DFT results

When orthorhombic PtCo3Fe2 (#65) is calculated with DFT-PBEsol, the magnetization M is 1.85 Bohr magnetons per atom.
When orthorhombic CoBe3O4 (#38) is calculated with DFT-PBE (remark: not the ground state), the magnetization M is 0.38 Bohr magnetons per atom.
When cubic BiNiCuAg (#216) (on the lattice of AgCuNiSn) is calculated with DFT-PBE, the magnetization M is 0.00 Bohr magnetons per atom.
When cubic IrRu (#221) is calculated with DFT (LDA), the magnetization M is 0.00 Bohr magnetons per atom.
When tetragonal NiPtMn2 (#123) is calculated with DFT-PBEsol (remark: not the ground state), the magnetization M is 2.02 Bohr magnetons per atom.
When monoclinic FeCuI4 (#8) (-1.5% biaxial strain in the (001) plane) is calculated with rev-vdW-DF2, the magnetization M is 0.61 Bohr magnetons per atom.
We ran DFT-PBE on monoclinic Mn2PBr (#8) (-1% uniaxial strain along [100]) and found that its magnetization M is 0.00 Bohr magnetons per atom.
When Co3Cu (P-6m2) is calculated with DFT-r2SCAN, the magnetization M is 1.34 Bohr magnetons per atom.
When hexagonal VWSe2Te2 (#187) is calculated with vdW-DF-C09, the magnetization M is 0.15 Bohr magnetons per atom.
We ran DFT-PBEsol on an ultrathin sheet of NiCoO4 (+1% uniaxial strain along a shortest lattice vector) and found that its magnetization M is 0.17 Bohr magnetons per atom.
When tetragonal Mn2Na2PAs (#99) (spins alternating (100) planes) is calculated with DFT-PBEsol, the magnetization M is 0.00 Bohr magnetons per atom.
We ran DFT-PBEsol on rhombohedral GaTiO3 (#161) and found that its magnetization M is 0.20 Bohr magnetons per atom.